First-principles data

- reactant complex of the gas-phase ligand exchange AlHF2 + AlH3 → AlH2F + AlH2F, multiplicity = 1: PW6B95-D3(BJ)//ωB97X-D3(BJ) (remark: not checked against measurements) 298 K enthalpy referenced to the isolated reactants -125.6 kJ/mol
- product complex of the gas-phase ligand exchange Al(CH3)2Cl + Al(N(CH3)2)3 → Al(N(CH3)2)(CH3)Cl + Al(N(CH3)2)2(CH3), multiplicity = 1: PBE0-D3(BJ)//ωB97X-D3(BJ) (remark: not checked against measurements) 298 K enthalpy referenced to the isolated reactants -251.9 kJ/mol
- pre-reaction complex of the gas-phase protolysis GaF3 + (CH3)3CNH2 → Ga((CH3)3CNH)F2 + HF, multiplicity = 1: ωB97M-V//ωB97X-D3(BJ) (remark: not checked against measurements) 298 K enthalpy referenced to the isolated reactants -180.0 kJ/mol
- product complex for the gas-phase protonolysis reaction HfH2F2 + H2 → HfH3F + HF, multiplicity = 1: PW6B95-D3(BJ)//ωB97X-D3(BJ) (remark: not checked against measurements) 298 K enthalpy referenced to the isolated reactants 206.6 kJ/mol
- reactant complex of the gas-phase oxidative addition Rh(EtCp)(CO) + HF → RhH(EtCp)F(CO), multiplicity = 1: r²SCAN-D4//ωB97X-D3(BJ) (remark: not checked against measurements) 298 K enthalpy referenced to the isolated reactants -37.2 kJ/mol
- pre-reaction complex of the gas-phase oxidative addition Ru(CH2CHCH2)2 + N2H4 → Ru(CH2CHCH2)2(NH2)2, multiplicity = 1: PW6B95-D3(BJ)//ωB97X-D3(BJ) (remark: not checked against measurements) 298 K enthalpy referenced to the isolated reactants -98.0 kJ/mol
- intermediate in the gas-phase formation of MoH(GeH3)(CO)5 from Mo(CO)5 and GeH4 via oxidative addition, spin singlet, original and newly formed bonds coexisting: PBE0-D3(BJ)//ωB97X-D3(BJ) (remark: not checked against measurements) 298 K enthalpy referenced to the isolated reactants -78.4 kJ/mol
- the product complex of the gas-phase protolysis InF3 + HBr → InBrF2 + HF, singlet: PBE0-D3(BJ)//ωB97X-D3(BJ) (remark: not checked against measurements) 298 K enthalpy referenced to the isolated reactants -141.2 kJ/mol
- reactant complex (RC) for the ligand-exchange reaction W(CH3)3Br2 + Al(CH3)3 → W(CH3)4Br + Al(CH3)2Br in the gas phase, S = 1/2: ωB97M-V//ωB97X-D3(BJ) (remark: not checked against measurements; strong spin-orbit coupling is left out) 298 K enthalpy referenced to the isolated reactants -38.1 kJ/mol
- product-side complex on the gas-phase ligand-exchange pathway from WH3F3 + AlH3 to WH4F2 + AlH2F, multiplicity = 1: ωB97M-V//ωB97X-D3(BJ) (remark: not checked against measurements) 298 K enthalpy referenced to the isolated reactants -253.3 kJ/mol
- the reactant complex of the gas-phase ligand exchange Co(CH2CHCH2)(CO)3 + Al(CH3)3 → Co(CH3)(CO)3 + Al(CH2CHCH2)(CH3)2, singlet: PW6B95-D3(BJ)//ωB97X-D3(BJ) (remark: not checked against measurements) 298 K enthalpy referenced to the isolated reactants -34.6 kJ/mol
- an intermediate of the gas-phase ligand exchange Ir(CH3)F5 + Al(CH3)3 → Ir(CH3)2F4 + Al(CH3)2F, quartet, whose only reacting bonds are the old Ir-F and the new Al-F: PBE0-D3(BJ)//ωB97X-D3(BJ) (remark: not checked against measurements; strong spin-orbit coupling is left out) 298 K enthalpy referenced to the isolated reactants -278.9 kJ/mol
- product-side complex on the gas-phase ligand-exchange pathway from IrCl3 + Al(C2H5)3 to Ir(C2H5)Cl2 + Al(C2H5)2Cl, triplet spin state: PW6B95-D3(BJ)//ωB97X-D3(BJ) (remark: not checked against measurements; strong spin-orbit coupling is left out) 298 K enthalpy referenced to the isolated reactants -294.4 kJ/mol
- reactant complex of the gas-phase ligand exchange Sn(N(CH3)2)4 + BH3 → SnH(N(CH3)2)3 + BH2N(CH3)2, multiplicity = 1: ωB97M-V//ωB97X-D3(BJ) (remark: not checked against measurements) 298 K enthalpy referenced to the isolated reactants -167.1 kJ/mol
- the reactant complex of the gas-phase addition Nb((CH3)3CN)(N(CH3)2)3 + BH3 → NbH(BH2NC(CH3)3)(N(CH3)2)3, singlet: ωB97M-V//ωB97X-D3(BJ) (remark: not checked against measurements) 298 K enthalpy referenced to the isolated reactants -193.2 kJ/mol
- the reactant complex of the gas-phase protolysis Pt(MeCp)(CH3)(OH)2 + H2O → Pt(MeCp)(OH)3 + CH4, singlet: PBE0-D3(BJ)//ωB97X-D3(BJ) (remark: not checked against measurements) 298 K enthalpy referenced to the isolated reactants -46.0 kJ/mol
- the reactant complex of the gas-phase abstraction Ta(CH3)3Cl2 + F → Ta(CH2)(CH3)2Cl2 + HF, doublet: PBE0-D3(BJ)//ωB97X-D3(BJ) (remark: not checked against measurements) 298 K enthalpy referenced to the isolated reactants -300.9 kJ/mol
- reactant complex (RC) for the ligand-exchange reaction TaH3I2 + BH3 → TaH4I + BH2I in the gas phase, multiplicity = 1: ωB97M-V//ωB97X-D3(BJ) (remark: not checked against measurements) 298 K enthalpy referenced to the isolated reactants -199.1 kJ/mol
- reactant complex of the gas-phase ligand exchange Ti(CH3)2Cp2 + Zn(C2H5)2 → Ti(C2H5)(CH3)Cp2 + Zn(C2H5)(CH3), multiplicity = 1: ωB97M-V//ωB97X-D3(BJ) (remark: not checked against measurements) 298 K enthalpy referenced to the isolated reactants -25.6 kJ/mol
- the reactant complex of the gas-phase reaction MoO2(acac)2 + SiH(NH2)3 → MoH(O)2(acac) + Si(NH2)3(OC(CH3)(CHC(O)(CH3))), singlet; second reactant: a molecular model of a hydride on nitride; surface modeled: silicon nitride; acac: acetylacetonate: ωB97M-V//ωB97X-D3(BJ) (remark: not checked against measurements) 298 K enthalpy referenced to the isolated reactants -31.1 kJ/mol
- product-side complex on the gas-phase ligand-exchange pathway from RuF5 + SiH(CH3)3 to RuHF4 + SiF(CH3)3, spin quartet: PW6B95-D3(BJ)//ωB97X-D3(BJ) (remark: not checked against measurements) 298 K enthalpy referenced to the isolated reactants -271.0 kJ/mol
- intermediate in the gas-phase formation of PtH(SiCl3)(CH3)2 from Pt(CH3)2 and SiHCl3 via oxidative addition, spin singlet, original and newly formed bonds coexisting: PBE0-D3(BJ)//ωB97X-D3(BJ) (remark: not checked against measurements) 298 K enthalpy referenced to the isolated reactants -107.5 kJ/mol
- reactant complex of the gas-phase ligand exchange Rh(EtCp)(chd) + Al(CH3)3 → Rh(CH3)(chd) + Al(EtCp)(CH3)2, singlet; chd: 1,3-cyclohexadiene: ωB97M-V//ωB97X-D3(BJ) (remark: not checked against measurements) 298 K enthalpy referenced to the isolated reactants -30.3 kJ/mol
- an intermediate of the gas-phase oxidative addition Ni(CO)3 + PH3 → NiH(PH2)(CO)3, singlet, with both the old and the new bonds: ωB97M-V//ωB97X-D3(BJ) (remark: not checked against measurements) 298 K enthalpy referenced to the isolated reactants -15.9 kJ/mol
- product complex of the gas-phase abstraction Mo((CH3)3CN)2Cl2 + CH3 → Mo((CH3)3CN)2Cl + CH3Cl, S = 1/2: ωB97M-V//ωB97X-D3(BJ) (remark: not checked against measurements) 298 K enthalpy referenced to the isolated reactants 1.5 kJ/mol
- an intermediate of the gas-phase ligand exchange SnCl2 + Ga(CH3)3 → Sn(CH3)Cl + Ga(CH3)2Cl, singlet, with both the old and the new bonds: PBE0-D3(BJ)//ωB97X-D3(BJ) (remark: not checked against measurements) 298 K enthalpy referenced to the isolated reactants -54.3 kJ/mol
- reactant adduct in the vapor-phase protolysis step NbCl4F + HF → NbCl3F2 + HCl, multiplicity = 1: r²SCAN-D4//ωB97X-D3(BJ) (remark: not checked against measurements) 298 K enthalpy referenced to the isolated reactants -29.3 kJ/mol
- intermediate along the protonolysis pathway PtF6(g) + HI(g) → PtF5I(g) + HF(g), triplet, whose only reacting bonds are the old Pt-F and the new H-F: r²SCAN-D4//ωB97X-D3(BJ) (remark: not checked against measurements; strong spin-orbit coupling is left out) 298 K enthalpy referenced to the isolated reactants -149.8 kJ/mol
- reactant complex (RC) for the ligand-exchange reaction TaHI4 + AlH3 → TaH2I3 + AlH2I in the gas phase, multiplicity = 1: r²SCAN-D4//ωB97X-D3(BJ) (remark: not checked against measurements) 298 K enthalpy referenced to the isolated reactants -125.4 kJ/mol
- reactant complex of the gas-phase oxidative addition MoHCp(CO)2 + Si2H6 → MoH(SiH3)2Cp(CO)2, multiplicity = 1: r²SCAN-D4//ωB97X-D3(BJ) (remark: not checked against measurements) 298 K enthalpy referenced to the isolated reactants -147.2 kJ/mol
- intermediate of the gas-phase silylation Hf(N(CH3)2)4 + SiHCl3 → Hf(N(CH3)2)3(SiCl3) + HN(CH3)2, singlet, whose only reacting bonds are the old Hf-N and the new H-N, off the path: PW6B95-D3(BJ)//ωB97X-D3(BJ) (remark: not checked against measurements) 298 K enthalpy referenced to the isolated reactants -49.8 kJ/mol
- the reactant complex of the gas-phase abstraction Ru(dmbd)(CO)3 + Br → Ru(CH3C(CH2)C(CH2)CH2)(CO)3 + HBr, doublet; dmbd: 2,3-dimethylbutadiene: PW6B95-D3(BJ)//ωB97X-D3(BJ) (remark: not checked against measurements) 298 K enthalpy referenced to the isolated reactants -88.8 kJ/mol